Computed values

## 2H-LiTaS2
r2SCAN results
electron DOS mass: 1.78 m_0
smallest principal value of the conduction-band effective mass tensor: 0.43 m_0
electron effective mass in the heaviest direction: 0.62 m_0
energy of the next band above the CBM at the same k-point, relative to the CBM: 0.77 eV
valence-band DOS effective mass: 0.57 m_0
minimum eigenvalue of the hole effective-mass tensor: 0.56 m_0

## CaInCl4 (space group C2/m, No. 12)
r2SCAN+rVV10 results
electron DOS mass: 0.69 m_0
smallest principal value of the conduction-band effective mass tensor: 0.50 m_0
electron effective mass in the heaviest direction: 0.86 m_0
energy of the next band above the CBM at the same k-point, relative to the CBM: 2.22 eV
valence-band DOS effective mass: 4.65 m_0
minimum eigenvalue of the hole effective-mass tensor: 1.34 m_0

## SrGa2O4 (space group Pnma, No. 62)
r2SCAN results
electron DOS mass: 0.31 m_0
smallest principal value of the conduction-band effective mass tensor: 0.27 m_0
electron effective mass in the heaviest direction: 0.36 m_0
energy of the next band above the CBM at the same k-point, relative to the CBM: 1.47 eV
valence-band DOS effective mass: 5.95 m_0
minimum eigenvalue of the hole effective-mass tensor: 3.52 m_0

## CaSnI4 (space group Pmm2, No. 25)
r2SCAN results
electron DOS mass: 1.16 m_0
smallest principal value of the conduction-band effective mass tensor: 0.10 m_0
electron effective mass in the heaviest direction: 25.06 m_0
energy of the next band above the CBM at the same k-point, relative to the CBM: 1.32 eV
valence-band DOS effective mass: 1.00 m_0
minimum eigenvalue of the hole effective-mass tensor: 0.40 m_0

## La2SnS5 (space group Pbam)
r2SCAN+rVV10 results
electron DOS mass: 0.19 m_0
smallest principal value of the conduction-band effective mass tensor: 0.19 m_0
electron effective mass in the heaviest direction: 0.21 m_0
energy of the next band above the CBM at the same k-point, relative to the CBM: 0.92 eV
valence-band DOS effective mass: 1.21 m_0
minimum eigenvalue of the hole effective-mass tensor: 0.48 m_0

## SrPb3GeSe5 (space group R3m, No. 160)
r2SCAN+rVV10 results
electron DOS mass: 0.29 m_0
smallest principal value of the conduction-band effective mass tensor: 0.21 m_0
electron effective mass in the heaviest direction: 0.87 m_0
energy of the next band above the CBM at the same k-point, relative to the CBM: 0.86 eV
valence-band DOS effective mass: 0.34 m_0
minimum eigenvalue of the hole effective-mass tensor: 0.23 m_0

## Mg3ZnO4 (space group I4/mmm, No. 139)
r2SCAN results
electron DOS mass: 0.34 m_0
smallest principal value of the conduction-band effective mass tensor: 0.33 m_0
electron effective mass in the heaviest direction: 0.36 m_0
energy of the next band above the CBM at the same k-point, relative to the CBM: 4.75 eV
valence-band DOS effective mass: 3.21 m_0
minimum eigenvalue of the hole effective-mass tensor: 0.57 m_0

## RhSeCl (space group P63mc, No. 186)
r2SCAN+rVV10 results
electron DOS mass: 3.19 m_0
smallest principal value of the conduction-band effective mass tensor: 1.20 m_0
electron effective mass in the heaviest direction: 1.46 m_0
energy of the next band above the CBM at the same k-point, relative to the CBM: 0.47 eV
valence-band DOS effective mass: 9.44 m_0
minimum eigenvalue of the hole effective-mass tensor: 1.93 m_0